{"formula": "YGa5Al", "sg": "No. 123", "case": "neutral Ga-on-Y antisite defect, 28-atom simulation cell", "xc": "r2SCAN", "mean outward shift of the defect site's first shell of neighbours [Å]": -0.099, "largest shift of a host atom [Å]": 0.144}
{"formula": "Nb4W2Si3Ge", "sg": "No. 38", "xc": "r2SCAN", "density of states within about 0.4 eV of the Fermi level [states/eV per atom]": 0.547, "shear modulus (Hill average) [GPa]": 126.7, "Young's modulus (Hill average) [GPa]": 319.0, "energy of mixing from Nb2WSi2 and Nb2WGe2 in the P4/mbm structure [meV/atom]": -0.026, "Poisson's ratio (Hill average)": 0.259, "longitudinal speed of sound in a polycrystal [km/s]": 6.367}
{"formula": "V4O9N", "sg": "No. 1", "case": "intermediate pair configuration", "xc": "LDA", "remark": "doubtful: it includes the strain energy of another functional's geometry", "interaction energy of the pair (negative for attraction) [eV]": -4.062}
{"formula": "GeO2", "sg": "No. 9", "case": "(010) slab, film 13.4 angstroms in thickness", "xc": "rSCAN", "remark": "doubtful: it includes the strain energy of another functional's geometry", "surface energy [J/m²]": 0.96}
{"formula": "Te2AsPS", "sg": "C2/m", "xc": "r2SCAN+D3(BJ)", "energy of formation [eV per atom]": 0.04}
{"formula": "Sn2ZrF8", "sg": "No. 12", "case": "atomically thin sheet, 2-layer", "xc": "rVV10", "remark": "doubtful", "hole mass (harmonic mean over directions) [m_e]": 1.964}
{"formula": "Y4Co2NiGa", "sg": "No. 25", "xc": "PBEsol+DMFT", "largest lasting moment of a d shell in the paramagnet [μB]": 0.206, "largest instantaneous moment of a d shell [μB]": 1.453, "mass enhancement of the quasiparticles": 1.218}
{"formula": "Sc5AsSe4", "sg": "Immm", "case": "neutral As-on-Se antisite (site 1 of 2), 30-atom cell, from the pure elements", "xc": "LDA", "remark": "doubtful: it includes the strain energy of another functional's geometry", "defect formation energy [eV]": 0.36}
{"formula": "PbTi3O7", "sg": "No. 11", "case": "Sb incorporated on the Pb sublattice, 1 out of 4", "xc": "r2SCAN+rVV10", "substitution energy [eV]": 1.24}
{"formula": "FePt3Ni3", "sg": "No. 160", "xc": "r2SCAN", "lattice constant a [Å]": 2.676, "lattice constant c [Å]": 44.61, "density [g/cm³]": 14.72, "mean distance to the nearest neighbour [Å]": 2.530, "shortest distance between two atoms [Å]": 2.439}
{"formula": "VTeSe4", "case": "Sb substituting for Se (site 2 of 2) in a sheet, 1 in 24", "xc": "PBEsol", "calculated gap between filled and empty levels [eV]": 0.000}
{"formula": "Y3CuGa2Al3", "sg": "No. 189", "xc": "HSEsol", "density of states within about 0.2 eV of the Fermi level [states/eV per atom]": 0.377}
{"formula": "ordered Ta0.5Nb0.5W2", "sg": "No. 2", "xc": "PET-OMAD-S (machine-learned potential)", "shear modulus (Hill average) [GPa]": 91.79, "Young's modulus (Hill average) [GPa]": 245.1, "highest zone-centre vibration of the computed cell [cm⁻¹]": 242.1, "energy of mixing from TaW2 and NbW2 in the Cmcm structure [meV/atom]": 1.077, "Poisson's ratio (Hill average)": 0.335, "longitudinal speed of sound in a polycrystal [km/s]": 4.642}
{"formula": "Nb5Te4", "sg": "No. 87", "case": "Lu incorporated on the Nb sublattice (7-fold site), 1 out of 15", "xc": "r2SCAN", "remark": "doubtful: the cells may differ in a second way, such as a distortion that only some of them made, so their differences needn't come from the stated change", "lattice constant c [Å]": 4.108, "mean distance from the doped site to its 7 nearest neighbours [Å]": 3.022, "change in volume per atom [%]": 9.575}
{"formula": "NbMo2Al8", "case": "slab model of the (100) surface, ~14 Å thick, indexed on the ordered crystal's axes, outermost Al replaced by Cu", "xc": "HSE06", "work function [eV]": 4.51}
{"formula": "Ag5Cu3", "sg": "P4mm", "case": "Cd substituting for Cu (site 1 of 3), 1 in 12", "xc": "r2SCAN", "lattice constant a [Å]": 2.891, "lattice constant c [Å]": 14.73, "mean distance from the doped site to its 13 nearest neighbours [Å]": 2.805, "change in volume per atom [%]": 1.835}
{"formula": "LiBaPO4", "sg": "No. 9", "xc": "HISS", "calculated widest gap near the Fermi level [eV]": 7.230, "calculated gap between filled and empty levels [eV]": 7.230}
{"formula": "CuFeBr3I", "sg": "P1", "case": "S substituting for Br (site 2 of 3), 1 in 12", "xc": "r2SCAN+rVV10", "net spin moment of the cell [μB]": 1, "largest spin moment on one atom [μB]": 3.760}
{"formula": "AuAg", "sg": "No. 187", "case": "(11-20) slab, film 8.6 angstroms in thickness", "xc": "PBEsol", "surface energy [J/m²]": 1.21}
{"formula": "NbIrCuAl", "sg": "No. 216", "case": "Ge incorporated on the Al sublattice, 1 out of 8", "xc": "HSE06", "remark": "doubtful: it includes the strain energy of another functional's geometry", "substitution energy [eV]": 1.66}
{"formula": "Si6CGe5", "sg": "Pm", "xc": "GFN1-xTB (tight binding)", "density of states within about 0.4 eV of the Fermi level [states/eV per atom]": 0.116}
{"formula": "La2YAg", "sg": "No. 12", "case": "neutral Ag self-interstitial, 32-atom simulation cell, with respect to the elemental phases", "xc": "GAM", "remark": "doubtful: it includes the strain energy of another functional's geometry", "defect formation energy [eV]": 1.26}
{"formula": "HfAu2In", "sg": "Fm-3m", "case": "Mg substituting for In, 1 in 8", "xc": "r2SCAN", "density of states within about 0.4 eV of the Fermi level [states/eV per atom]": 0.270}
{"formula": "WMo2SnS8", "sg": "P3m1", "case": "neutral S vacancy (site 2 of 8), 36-atom cell", "xc": "r2SCAN+rVV10", "density of states within about 0.4 eV of the Fermi level [states/eV per atom]": 0.138}
{"formula": "ordered Na0.75Li0.25S", "sg": "No. 21", "xc": "vdW-DF3-opt1", "volume [Å³ per atom]": 26.1}
{"formula": "CdAs2", "sg": "No. 98", "case": "Fe incorporated on the As sublattice, 1 out of 16", "xc": "r2SCAN", "lattice constant c [Å]": 4.635, "mean distance from the doped site to its 4 nearest neighbours [Å]": 2.572, "change in volume per atom [%]": -0.731}
{"formula": "HfSbS4", "sg": "C2/m", "case": "sheet, 1 layer", "xc": "HSE06+D3(BJ)", "remark": "doubtful", "work function [eV]": 5.93}
{"formula": "Hf2Ta2S3Se5", "sg": "No. 6", "case": "atomically thin sheet, 2-layer", "xc": "rev-vdW-DF2", "density of states within about 0.2 eV of the Fermi level [states/eV per atom]": 0.411}
{"formula": "Ag5F6", "sg": "No. 12", "case": "(010) slab, film 9.7 angstroms in thickness", "xc": "PBEsol", "work function [eV]": 5.57}
{"formula": "ordered In0.6Ga0.4N", "sg": "No. 119", "case": "Cd incorporated on the In sublattice (site 2 of 2), 1 out of 15", "xc": "OFR2", "remark": "doubtful: it includes the strain energy of another functional's geometry", "substitution energy [eV]": 2.14}
{"formula": "Cr2Pt6B", "sg": "Fm-3m", "xc": "PBEsol", "remark": "without LO-TO splitting", "top optical phonon [cm⁻¹]": 638}
{"formula": "Ba3Cu3Si2", "sg": "No. 166", "case": "neutral Cu-on-Si antisite defect, 32-atom simulation cell, with respect to the elemental phases", "xc": "r2SCAN", "defect formation energy [eV]": 1.84}